CuBr2 (space group C2/m) | r²SCAN+rVV10 | E(VB) − E(VB−1) in the spin channel of the valence-band maximum 0.03 eV
C7H10N2O (space group Pca21) | r²SCAN+rVV10 | energy above the convex hull 163 meV atom⁻¹ | cohesive energy per atom 4.67 eV per atom | mass density 1.40 g/cm3
Y2Pd4CuP3 (space group P-4m2) | r2SCAN | density of states at the Fermi energy 0.37 per eV per atom
NaRuIrP2 (space group I-4m2) | r2SCAN | volume 16 Å3/atom
CaRuIrAs2 (space group I-4m2) | r2SCAN | plasma frequency 3.94 eV | rms electron group velocity at E_F 5.49 ×10⁵ m/s | ρ_0λ product 18.2 ×10⁻¹⁶ Ω m² | minimum plasma energy ħω_p 3.88 eV | ħω_p (max) 4.04 eV | product of resistivity and electron mean free path along the most favourable axis 16.2 ×10⁻¹⁶ Ω m²
CuCd2InS4 (space group I-42m) | GW (G0W0@r²SCAN) | quasiparticle weight at the valence band maximum 0.69 | quasiparticle weight at the conduction band minimum 0.79
Zr2Mn3Fe (space group Ama2) | r2SCAN | elastic tensor component C44 59.7 GPa | elastic tensor component C55 64.8 GPa | elastic tensor component C66 75.3 GPa
Hf3Co2Pd (space group P4/mmm) | r2SCAN | mean net atomic charge of Hf from Bader analysis 1.41 e | mean net atomic charge of Co from Bader analysis -1.37 e | mean net atomic charge of Pd from Bader analysis -1.49 e
Ti4NiAg (space group P4/mmm) | r2SCAN | resistivity × MFP, worst axis 16.5 ×10⁻¹⁶ Ω m²
AgAu7 (space group Fm-3m) | r2SCAN | interband contribution to ε_2 at 3 eV 7.7 | interband contribution to ε_2 at 5 eV 4.4
BeIn2Po4 (space group I-4) | r²SCAN+rVV10 | effective mass of electrons 0.07 m_0
Sc2CoAl4Ge2 (space group I4/mmm) | r2SCAN | n(Sc 3d) per atom summed over filled states 2.0 | occupied Sc 3d band centre relative to E_F -2.25 eV | n(Co 3d) per atom summed over filled states 8.2 | occupied Co 3d band centre relative to E_F -2.17 eV | n(Al 3p) per atom summed over filled states 2.1 | occupied Al 3p band centre relative to E_F -4.28 eV
Mg16Al13 (space group Cm) | r2SCAN | plasma frequency 4.11 eV | rms electron group velocity at E_F 6.26 ×10⁵ m/s | ρ_0λ product 20.3 ×10⁻¹⁶ Ω m² | minimum plasma energy ħω_p 3.97 eV | ħω_p (max) 4.24 eV | product of resistivity and electron mean free path along the most favourable axis 19.3 ×10⁻¹⁶ Ω m²
ordered Ba0.5Ca0.5AuAl (space group P-3m1) | r2SCAN | zz component of the Ba electric-field-gradient tensor in its principal axis system -11.2 ×10²¹ V/m² | quadrupole asymmetry parameter for barium 0.00 | Ba quadrupolar coupling constant C_Q (absolute value) 63.8 MHz | highest nuclear quadrupole resonance frequency of barium 31.9 MHz | zz component of the Ca electric-field-gradient tensor in its principal axis system 0.75 ×10²¹ V/m² | quadrupole asymmetry parameter for calcium 0.00
Pt12Zn3Ge (space group P4/mmm) | r2SCAN | elastic tensor component C11 303 GPa | elastic tensor component C12 205 GPa | elastic tensor component C13 199 GPa | elastic tensor component C33 300 GPa | elastic tensor component C44 88.4 GPa | elastic tensor component C66 102 GPa
Pu2Br2F3 (space group C2/m) | r²SCAN+U | maximum sphere-projected spin moment 4.80 μ_B
LaIr12B6 (space group R-3m) | r2SCAN | resistivity × MFP, worst axis 18.2 ×10⁻¹⁶ Ω m²
Ag4Zn15Al (space group P4/mmm) | r2SCAN | density of states at the Fermi energy 0.29 per eV per atom
Mn2PtAl (space group I-4m2) | r2SCAN | interband contribution to ε_2 at 0.5 eV 40 | interband contribution to ε_2 at 0.75 eV 35 | interband contribution to ε_2 at 1 eV 32 | interband contribution to ε_2 at 1.25 eV 26 | interband contribution to ε_2 at 1.5 eV 28 | interband contribution to ε_2 at 2 eV 27
In2ZrBr2Cl4 (space group C2/m) | r²SCAN+rVV10 | zz component of the In electric-field-gradient tensor in its principal axis system 1.33 ×10²¹ V/m² | quadrupole asymmetry parameter for indium 0.63 | In quadrupolar coupling constant C_Q (absolute value) 24.8 MHz | highest nuclear quadrupole resonance frequency of indium 4.00 MHz | zz component of the Zr electric-field-gradient tensor in its principal axis system 4.38 ×10²¹ V/m² | quadrupole asymmetry parameter for zirconium 0.24
Ba6CuAu3 (space group P2_1/m) | r2SCAN | Bader volume averaged over Ba sites 40.4 Å³ | Bader volume averaged over Cu sites 39.0 Å³ | Bader volume averaged over Au sites 44.8 Å³
La6Mg23S (space group Fm-3m) | r2SCAN | bare intraband plasma frequency ħω_p 2.05 eV | lowest-energy plasmon 10.68 eV | plasmonic figure of merit −ε′/ε″ at 633 nm 0.84 | opaque-surface solar absorptance α_sol 32 % | daylight transmission at 10 nm thickness 27 % | average interband contribution to Im(ε) in the 800–2500 nm range 54
Ba3CdGe2O8 (space group P-3m1) | r2SCAN | n(Ge 4p) per atom summed over filled states 1.0 | occupied Ge 4p band center relative to the valence band maximum -3.07 eV | n(O 2p) per atom summed over filled states 5.2 | occupied O 2p band center relative to the valence band maximum -1.46 eV
Sr2(SO3)(SO4) (space group Cm) | r2SCAN | elastic tensor component C46 12.4 GPa
C8H16CuN4O2 (space group P-1) | r²SCAN+rVV10 | E(VB) − E(VB−1) in the spin channel of the valence-band maximum 0.78 eV
Mn3Fe(PO4)4 (space group Cm) | r²SCAN+U | m*_h,b 0.74 m_0 | hole effective mass along c 8.0 m_0 | a-axis hole effective mass 22 m_0
ordered Ba0.875Sr0.0625Ca0.0625 (space group P4/mmm) | r2SCAN | formation energy 0.0 eV per atom
SrCu9Si2 (space group I4_1/amd) | r2SCAN | formation energy -0.1 eV per atom
Cs2LiAcCl6 (space group Fm-3m) | r²SCAN+rVV10 | Bader volume averaged over Cs sites 39.5 Å³ | Bader volume averaged over Li sites 3.6 Å³ | Bader volume averaged over Ac sites 23.5 Å³ | Bader volume averaged over Cl sites 34.3 Å³
Ca2SnS4 (space group Cmmm) | r²SCAN+SOC | VB spin splitting 0.00 meV | spin-splitting coefficient α_VB 0.00 eV Å | spin-splitting energy ΔE (CB) 0.00 meV | spin-splitting coefficient α for conduction electrons 0.00 eV Å
Ga(SO4)F (space group C2/c) | HSE06 | calculated bandgap 6.2 eV
AgAuBi (space group F-43m) | r2SCAN | interband contribution to ε_2 at 3 eV 13 | interband contribution to ε_2 at 5 eV 5.5